DFT results

crystal  space group  case  method  remark  surface energy [J/m²]
C6O3N6  No. 4  (110) face  r²SCAN+rVV10  -  0.2
CdCuAgGeSe4  No. 82  (110) face  r²SCAN+rVV10  -  0.6
Ga3RuN20O56  No. 5  (110) face  r²SCAN+rVV10  may be polar  0.3
Al5Ge  Cmmm  (001) surface  DFT (PBEsol)  -  0.9
InGd3N  No. 221  (100) face  r2SCAN meta-GGA  -  1.1
TlNiS  P21/c  (100) surface, no spin  r²SCAN+rVV10  -  0.3
Hf3ScO  No. 221  (211) face  r2SCAN meta-GGA  -  1.8
AcSnO  P4/nmm  (201) surface  r2SCAN meta-GGA  -  0.6
D022 Pd3Ta  -  (114) face  r2SCAN meta-GGA  -  2.3
potassium tetraperoxoniobate(V)  No. 121  (101) face  r2SCAN meta-GGA  -  0.3
MgLa8SrSi6O26  No. 143  (0001) face  r2SCAN meta-GGA  -  0.9
PdBaSi  No. 198  (401) face  r2SCAN meta-GGA  -  1.0
BiIn2As  No. 122  (110) face  r²SCAN+rVV10  -  0.5
Ca16HfGe15O48  P-1  (100) surface  r2SCAN meta-GGA  -  1.5
NiMg2Ge2  No. 12  (001) face, no spin  r2SCAN meta-GGA  -  0.9
B2 CuSc  No. 221  (110) face  r2SCAN meta-GGA  -  1.4